When Hf2N2Se (space group #194) is calculated with PBEsol, the long-wavelength refractive index (mean over directions) is 3.116.